Calculated properties

Compound; Case; Functional; Remark; Activation energy Ea referenced to the adsorbed state [eV]; ETS − E(separated reactants) [eV]
bare TiN(100); reaction Hf(MeCp)2Me2 → Hf(MeCp)2Me* + Me* (Hf(MeCp)2Me2 = dimethylbis(methylcyclopentadienyl)hafnium), 1.78 nm² cell; RPBE//r2SCAN+rVV10; "r2SCAN+rVV10 missed its lab check on barriers; from a constrained structure, not a true saddle; its electronic state is in doubt"; 1.62; 2.21
amorphous HfO₂ with a surface F density of 6.7 nm⁻²; reaction Ru(dmbd)(CO)3 → Ru(dmbd)(CO)2* + CO (Ru(dmbd)(CO)3 = tricarbonyl(2,3-dimethylbutadiene)ruthenium), 1.19 nm² cell; HSE06-D3(BJ)//r2SCAN+rVV10; "r2SCAN+rVV10 missed its lab check on barriers; one patch of a glass that a learned potential made; the slab has a lower form"; 1.37; 0.12